DFT results

gaseous CFI2⁺, singlet, cation of: fluorodiiodomethyl radical by ωB97X-D3(BJ) => harmonic vibrational frequency of mode 1 of 6 (ascending order) 139 cm⁻¹, harmonic vibrational frequency of mode 2 of 6 (ascending order) 320 cm⁻¹, harmonic vibrational frequency of mode 3 of 6 (ascending order) 401 cm⁻¹, harmonic vibrational frequency of mode 4 of 6 (ascending order) 456 cm⁻¹, harmonic vibrational frequency of mode 5 of 6 (ascending order) 919 cm⁻¹, harmonic vibrational frequency of mode 6 of 6 (ascending order) 1329 cm⁻¹
low-density amorphous structure of InGaZnO$_{4}$ at 4.75 grams per cubic centimetre, Zn atom (neighbours O at 1.89, 1.95, 2.00 and 2.01 Å; nearest metal Zn at 2.97 Å; 3.65 Å from the defect) at an O vacancy (charge +2; the missing O was bonded to 1 In, 1 Ga and 1 Zn; nearest metals Zn at 1.7 Å, In at 2.3 Å, Ga at 2.3 Å, Ga at 3.3 Å and Zn at 3.5 Å) by DFT-r2SCAN (remark: such values missed their lab check; a learned potential made the glass) => electric quadrupole interaction constant C_Q(⁶⁷Zn) -14.7 MHz, asymmetry η$_{Q}$ of the quadrupole coupling tensor 0.65
OsSi [Pm-3m], antisite disorder, long-range order parameter 0.75, where 1 is ordered and 0 random by DFT-PBEsol (remark: run without spin, though such a defect may be magnetic; the lattice partly rebuilt itself on relaxing) => electronic density of states at the Fermi energy, N(E$_{F}$) 0.26 states/(eV atom), energy per atom relative to the perfect crystal 0.224 eV per atom
gaseous SiH2Br2, name: dibromosilane by ωB97X-D3(BJ) => ZPVE 0.540 eV, lowest harmonic frequency 121 cm⁻¹, ω$_{max}$ (harmonic) 2315 cm⁻¹
CoSi$_{2}$(111) (bare, Si-Co-Si termination), C atom (in C2H3O; bonded to 3 H and C) of reacted acetic acid (split into C2H3O (on Co and Si) and OH (on Si)), areal coverage of 0.91 per square nanometer by RPBE ΔSCF on r2SCAN+rVV10 geometries (remark: not checked against measurements; other products may be lower) => C 1s XPS chemical shift vs. C bonded to 3 H and C in AcOH vapor with the adsorbate-free substrate's work function added -2.03 eV
freestanding GaN thin film with (10$\bar{1}$0) orientation and 6 cation layers derived from the wurtzite structure (P63mc), 2×1 surface unit cell, area 33 Å², HF adsorbed on both sides, 2 on each by LDA on r2SCAN+rVV10 geometries (remark: not checked against measurements) => γ$_{surf}$ (mean of both faces, relative to the crystal and free HF at 0 K) -0.82 J/m2, ΔE vs. bulk WZ (P63mc) + free HF at 0 K -141.1 meV per cation, average adsorption energy E$_{ads}$ per HF molecule, referenced to the clean slab (negative if favourable) -2.822 eV
the reaction W(C2H5)F2* → W(C2H5)F* + F* on W(110) by harmonic transition-state theory on RPBE//rev-vdW-DF2 => log₁₀ of the forward rate constant k$_{f}$ (s⁻¹) at 200 °C 10.8, log₁₀ of the forward rate constant k$_{f}$ (s⁻¹) at 300 °C 11.3, log₁₀ of the forward rate constant k$_{f}$ (s⁻¹) at 400 °C 11.6, lg(k$_{rev}$/s⁻¹) at 300 °C, site-normalised, unit coverages 9.7
atomic Si adsorbed on Si-terminated NbSi2(10-12) by rev-vdW-DF2 (remark: this method missed its lab check) => ΔE$_{f}$ [SiH$_{4}$(g)/H$_{2}$(g) reference] -0.33 eV
ferroelectric orthorhombic hafnia, $\mathrm{V_{O}}$-mediated $\mathrm{N_{O}}$ diffusion, path: the lowest for long-range travel along one line, charge -1 by DFT-PBEsol (remark: a change of spin could lower the barrier; a rival form or path lies close; not checked against measurements) => minimum eigenvalue of ΔP$_{ij}$ = P$_{ij}$(saddle) − ⟨P$_{ij}$(ground state)⟩, averaged over orientations, P being the elastic dipole tensor (positive for expansion) -4.4 eV, second-largest eigenvalue of the migration dipole tensor P$_{sad}$ − ⟨P$_{gs}$⟩, ground state averaged over its orientations, positive sign for dilation 0.9 eV, ΔP$_{max}$, largest principal elastic dipole of the transition state after subtracting the orientation-averaged ground-state dipole (positive for dilatation of the crystal) 12.8 eV
Pt(111) with 0.9 F/nm² on the terrace, etch step *PtF5 + *F → PtF6(g) (the Pt is an adatom, and takes F from the terrace), 1.07 nm² surface cell by rev-vdW-DF2//r2SCAN+rVV10 (remark: not checked against measurements; a higher saddle may lie on the way; a lower path may exist; its electronic state is in doubt; other bonds change too) => ΔE‡ 0.84 eV, reverse activation barrier relative to the adsorbed products 0.73 eV
the reaction Hf(Cp)* + H* → Hf* + CpH* on Si-terminated HfSi(210) (axes b < c < a) by r2SCAN+rVV10//rev-vdW-DF2 (remark: the same calculation in rev-vdW-DF2 missed its lab check; only an estimate, as no saddle converged) => activation energy E$_{a}$ (reference: reactants adsorbed separately) 3.22 eV
hexagonal GaP (gallium(III) phosphide) [P6$_{3}$mc, No. 186], 1/3[2$\bar{1}$$\bar{1}$0](0001) slip, shuffle set by HSE06 on r2SCAN geometries (remark: not checked against measurements) => γ$_{us}$ (normal and lateral relaxation) 1488 mJ/m²
H-passivated Si(001)-(2×1), reaction H* + H* → H2(g) (recombinative desorption; both atoms leave one Ge atom) with both atoms from the first of two neighbouring top atoms that aren't dimerised (GeH-H and GeH-H), 2.36 nm² surface cell by HSE06-D3(BJ)//r2SCAN+rVV10 (remark: not checked against measurements; includes a rearrangement after desorption) => desorption energy of the volatile product -0.12 eV
the gas-phase reaction Ir(C5Me5)(C2H4)2 + NH3 → Ir(NH2)(C2H4)2 + C5Me5H by transition-state theory on ωB97M-V (remark: not checked against measurements; the saddle lies below the separated products; the barrier from the reactants' complex may be much higher) => log10 of the effective first-order rate constant in s⁻¹ for 100 Pa of coreactant at 200 °C -22.2, log10 of the effective first-order rate constant in s⁻¹ for 100 Pa of coreactant at 300 °C -18.1, log10 of the effective first-order rate constant in s⁻¹ for 100 Pa of coreactant at 400 °C -15.1
SO$_{2}$ on Ru(0001) bearing a (2×2) quarter layer of O at hcp sites, intact molecule, surface coverage 0.99 nm^-2 by vdW-DF2 => length of the shortest adsorbate-to-surface S-Ru bond 2.39 Å
reaction of [Zn(H$_{2}$O)$_{6}$]²⁺ with CH$_{4}$N$_{2}$O in water to give [Zn(CH$_{4}$N$_{2}$O)(H$_{2}$O)$_{5}$]²⁺ and H$_{2}$O, ligand, in any protonation state: urea by ωB97M-V/SMD//B3LYP-D4 with no outer waters (remark: this method missed its lab check; the method's mean absolute error on like measurements is 8.1 log units) => log₁₀ K$_{bind}$ (25 °C) 0.4, standard Gibbs free energy of reaction at 25 °C -2.5 kJ/mol
α-cristobalite SiO2(101) with 4.9 single silanols per nm², band of the O-H stretch of hydrogen-bonded OH bonded to Hf and Si (one mode per cell) at the reacting site before the step O-HfCl3* + NH3 → O-HfCl2(NH2)* + HCl (earlier: HfCl4 binds at O-H and loses Cl as HCl), 1.6 nm² cell by DFT-PBEsol (remark: not checked against measurements) => infrared intensity I$_{⊥}$ (per cell, field perpendicular to the surface plane) 4.0 km/mol
one Ge solute atom at a top-plane substitutional site of the Rh(211) stepped surface by rev-vdW-DF2 (remark: this method missed its lab check on pure metals) => substitution energy E$_{sub}$ (Ge on the Rh site, elemental solid reference states) -2.22 eV, E$_{seg}$ (vs. equivalent site 4.5 Å deep, negative when this site is preferred) -1.69 eV
NiI2 adsorbed on Ni/Si-terminated NiSi(111) by r2SCAN+rVV10//rev-vdW-DF2 (remark: the same calculation in rev-vdW-DF2 missed its lab check; some starts fell apart, so it may be short-lived) => energy of adsorption (negative = exothermic) -4.14 eV, formation energy E$_{f}$ with respect to solid nickel and gaseous HI and H$_{2}$ -3.55 eV
orthorhombic LaOs$_{2}$B$_{2}$ [Fddd, No. 70], relaxed using the r2SCAN functional, a the shortest axis and c the longest by DFT-HSE06 => Sharvin conductance per unit area through the (111) plane 0.248 ×10¹⁵ S/m²
an O vacancy near the interface of amorphous Al2O3 on amorphous In3GaZn2O8, 5.2 Å into the amorphous In3GaZn2O8 from interface 2, at a site bonded to 2 In + 2 Zn by DFT-r2SCAN (remark: one site in one model; a metastable level in HSE06; the glass itself may hold the carrier; the same calculation in HSE06 missed its lab check) => thermodynamic transition level ε(+1/0) relative to the valence band maximum of amorphous In$_{3}$GaZn$_{2}$O$_{8}$ 0.94 eV
monoclinic AuAl [P2$_{1}$/m, No. 11], Au excess of 0.2 at.%, monoclinic cell setting with β = 92° by RPBE + transition-state theory with r2SCAN vibrations (remark: the same calculation in r2SCAN missed its lab check on diffusion in compounds; a lower path may exist) => Arrhenius activation energy at 300 °C of the net-transport (not tracer) diffusivity of whole formula units (across (100)) 0.84 eV, log10 of the net-transport (not tracer) diffusivity of whole formula units in cm²/s at 100 °C (across (100)) -16.7, log10 of the net-transport (not tracer) diffusivity of whole formula units in cm²/s at 300 °C (across (100)) -12.5, log10 of the net-transport (not tracer) diffusivity of whole formula units in cm²/s at 400 °C (across (100)) -11.4
amorphous Al$_{2}$O$_{3}$ surface bearing 7.2 OH groups per nm², reaction O-H* + Mo(NtBu)2(NMe2)2 → O-Mo(NtBu)2(NMe2)* + HNMe2 (Mo(NtBu)2(NMe2)2 = bis(tert-butylimido)bis(dimethylamido)molybdenum) at a full inhibitor layer of bis(dimethylamino)dimethylsilane (bound by SiMe2(NMe2)2 + H* → SiC4H12N* + C2H7N; 1.8 per nm²), less one molecule per cell,, A = 1.11 nm², P = 10 Pa by transition-state theory on HSE06-D3(BJ)//r2SCAN+rVV10 (remark: not checked against measurements; crowded by its periodic images; from a constrained structure, not a true saddle; one patch of a glass that a learned potential made; the slab has a lower form; the top may be a constrained point on the way into the layer; with estimated vibrations) => log10 of the net turnover frequency in s⁻¹ at 150 °C, neglecting competing reactions 3.1, log10 of the net turnover frequency in s⁻¹ at 250 °C, neglecting competing reactions 1.8, log10 of the net turnover frequency in s⁻¹ at 350 °C, neglecting competing reactions 1.0
isolated TiO$_{2}$(101) slab of 4 cation layers cleaved from bulk anatase (I41/amd), 2×1 surface unit cell, area 39 Å², HCl adsorbed on both sides, 2 on each by r2SCAN+rVV10 (remark: not checked against measurements; sensitive to the arrangement of H) => magnitude of the vacuum-level step across the film 0.00 eV, ionisation potential shift relative to the clean slab (measured from the bulk valence band maximum, averaged over the two faces) 0.71 eV